a 4-atom In cluster on bare rutile TiO2(110), unreacted with the surface / rev-vdW-DF2 (remark: the same calculation in r2SCAN+rVV10 missed its lab check; a larger cell may hold a lower, longer shape; the program warned about an electronic state; depends on the slab's thickness) / heaped or upright minus flat-lying energy difference 0.70 eV
a 6-atom Zn cluster on β-Si3N4(10-10) with 4.5 NH2 and 4.5 NH per nm², unreacted with the surface / HSE06+D3(BJ)//r2SCAN+rVV10 (remark: the same calculation in r2SCAN+rVV10 missed its lab check; a lower structure may have been missed; the flat form may be barely stable, or a saddle) / heaped or upright minus flat-lying energy difference -1.06 eV
Nb_4 on fully CH3-terminated Si(111) (one CH3 on each top Si atom), adsorbed without reacting with the surface / DFT (PBEsol) (remark: the same calculation in r2SCAN+rVV10 missed its lab check; may include a change of the surface itself; rests on an intact structure that is metastable against reacting with the surface) / heaped or upright minus flat-lying energy difference -0.24 eV
a 4-atom Zn cluster on bare RuO2(110), unreacted with the surface / r2SCAN+rVV10 (remark: this method missed its lab check; the slab's magnetism may be an artefact) / heaped or upright minus flat-lying energy difference 1.60 eV
5-atom Mn cluster on hydroxylated monoclinic HfO2(-111), with 2.3 terminal OH and 2.3 bridging OH per nm², adsorbed without reacting with the surface / r2SCAN+rVV10 (remark: this method missed its lab check; rests on an intact structure that is metastable against reacting with the surface) / heaped or upright minus flat-lying energy difference -0.24 eV
Sb_5 on clean TiC(100), adsorbed without reacting with the surface / r2SCAN+rVV10 (remark: this method missed its lab check) / heaped or upright minus flat-lying energy difference 1.21 eV
a 3-atom Sb cluster on bare GaAs(110), unreacted with the surface / rev-vdW-DF2 (remark: the same calculation in r2SCAN+rVV10 missed its lab check) / heaped or upright minus flat-lying energy difference 0.62 eV
a 6-atom Sn cluster on monolayer 1T-PtSe2, unreacted with the surface / r2SCAN+rVV10 (remark: this method missed its lab check) / heaped or upright minus flat-lying energy difference -0.90 eV
Re3 cluster on Ir(111), adsorbed without reacting with the surface / DFT (PBEsol) (remark: the same calculation in r2SCAN+rVV10 missed its lab check) / heaped or upright minus flat-lying energy difference 2.38 eV